DFT results

PBEsol+U predicts that La₂FeAlO₆ (No. 225) has a magnetic moment of 0.50 μB/atom.
PBE+U gives EuHgSnS₄ (No. 34) a largest local spin magnetic moment μ_spin of 6.730 μB.
GGA-PBE gives Ba₂SrTi₃O₉ (No. 38) (biaxially strained by -1.5% in the (001) plane, cell otherwise fixed) an average electron effective mass of 0.57 m₀.
r²SCAN predicts that InGaCuO₄ (No. 160) has a mean density of states in a window of roughly ±0.2 eV centred on EF of 0.115 states/eV per atom, a near-EF spin polarization of -93.12 % and a largest local spin magnetic moment μ_spin of 0.686 μB.
r²SCAN gives Ba₃ZrTi₂Se₉ (No. 99) (biaxially strained by +2.4% in the (100) plane) a mean density of states in a window of roughly ±0.4 eV centred on EF of 0.164 states/eV per atom.
PET-OMat-S (machine-learned potential) gives KMgNdHg (No. 216) a bulk modulus K of 26 GPa.
r²SCAN predicts that an atomically thin sheet of TiSe₂ (ε_biax = +1% in plane) has a mean density of states in a window of roughly ±0.2 eV centred on EF of 0.147 states/eV per atom, a total energy per atom referenced to zero strain of 1.359 meV per atom and a mean in-plane 2D stress (positive = tensile) of 0.844 N/m.
EAM (force field) predicts that Fe3Co3Pd2Ni4 (Cm) (+1.2% uniaxial strain along [100]) has a cell volume per atom of 11.9 A^3/atom.
RPBE gives a sheet of BiSbSe2Te (+1% uniaxial strain along a shortest lattice vector) an electron affinity χ of 4.35 eV.
GGA-PBEsol gives SnPbS2 (P4/mmm) (+3% shear strain between [110] and [001]) a lowest zone-center optical phonon frequency (negative if imaginary) of -83.66 cm-1.
SevenNet-0 (machine-learned potential) gives ZrSiC₂ (No. 156) (remark: without LO-TO splitting) a top zone-centre optical mode of 816 cm-1.
WC gives ZnInGaTe4 (C2) a reciprocal of the direction-averaged inverse hole effective mass of 0.176 m₀.
PET-OMat-S (machine-learned potential) gives CoNi₃Al₄ (No. 123) (biaxially strained by +1.5% in the (001) plane, cell otherwise fixed) a total energy per atom referenced to zero strain of 5.435 meV per atom and an average of the two in-plane principal stresses (tension taken as positive) of 4.695 GPa.
GGA-PBEsol gives 4H-SiC (P63mc) (at 2.5 GPa) a theoretical E_gap of 2.12 eV. In the lab, SiC (4H, P63mc) at ambient pressure shows a band gap of 3.1 eV (298 K).
mBJ predicts that GeSi₃O₈ (No. 5) (biaxially strained by +2% in the (001) plane) has a theoretical direct gap Eg,dir of 7.138 eV.
PBE+D3(BJ) predicts that Sn₃GeSe₈ (No. 10) has a ΔHf of -0.30 eV atom⁻¹.